Computed values

MgCu2SiSe4 [Pmn21], +2.25% shear strain between [010] and [100] / DFT-PBEsol (remark: doubtful) / static k value 10
At3Ca5P3Sr [Cm], at 6 GPa / DFT-r2SCAN / static k value 10
AsO4Rb3 [P63] / DFT-PBEsol / static k value 5
InNaSe2 [P-3m1] / DFT-PBEsol (remark: doubtful) / static k value 16
AlGaInN3 [Cmc21] / DFT-PBEsol / static k value 11
CdK2S4Sn [I-42m], +1.5% biaxial strain in the (110) plane / DFT-PBEsol / static k value 9
B2O6PbSi [R-3] / DFT-r2SCAN / static k value 16
Ca2IInO6 [R3] / DFT-PBEsol (remark: doubtful) / static k value 14
double perovskite Ba2MgO6Te / DFT-PBEsol / static k value 15
Mg3ZnSi4As8 [P1] / DFT-PBEsol (remark: doubtful) / static k value 13
BaF4Sn [Amm2], on the lattice of BaGeF4 / DFT-PBEsol / static k value 11
Ga2Li2SSe3 [C2] / DFT-PBEsol / static k value 9
LaNbO4 [I41/a], +3% uniaxial strain along [001], other dimensions held / DFT-PBEsol / static k value 18; vs expt.: unstrained LaNbO4 (C2/c): static permittivity = 19.3 (ceramic, at microwave frequency)
ClCsCuI [Cmcm] / DFT-r2SCAN / static k value 6
Mg4SSe2Te [P-4m2], -1.6% uniaxial strain along [110] / DFT-r2SCAN / static k value 7
Mg4SSeTe2 [Amm2] / DFT-PBEsol / static k value 8
Li3Na3Po2Te [Imm2] / DFT-PBEsol / static k value 9
Rb2HfCl6 [R-3] / DFT-PBEsol / static k value 9
HfO3Sr [C2/m] / r²SCAN+D3(BJ) / static k value 12; vs expt.: HfO3Sr (Pnma): static permittivity = 31 (ceramic, at 1 MHz)
Al2Ga4InN7 [R3m] / DFT-PBEsol / static k value 40
hexagonal CdS, +2% uniaxial strain along [0001], other dimensions held / DFT-r2SCAN / static k value 9; vs expt.: unstrained CdS (P63mc): static permittivity = 9.53 (300 K, for longitudinal acoustic mode)
Br4Cl2InSr2Tl [Pm] / DFT-PBEsol / static k value 10
ordered Mg0.25Zn0.75Se [Pm] / DFT-PBEsol / static k value 9
BaMgBiF [P4/nmm] / DFT-PBEsol (remark: doubtful) / static k value 18